{"formula": "CH3CCH* on Si-terminated Mo5Si3(110)", "xc": "r²SCAN+rVV10//rev-vdW-DF2", "remark": "the same calculation in rev-vdW-DF2 missed its lab check on binding energies", "free energy of adsorption with harmonic vibrational contributions at 200 °C and 10 Pa [eV]": -1.49, "free energy of adsorption with harmonic vibrational contributions at 300 °C and 10 Pa [eV]": -1.21, "free energy of adsorption with harmonic vibrational contributions at 400 °C and 10 Pa [eV]": -0.94}